Calculated properties

r²SCAN+SOC predicts that tetragonal TiPtPdAu (I$\bar{4}$m2) (remark: doubtful: it includes the strain energy of another functional's geometry) has a formation energy of -0.69 eV/atom.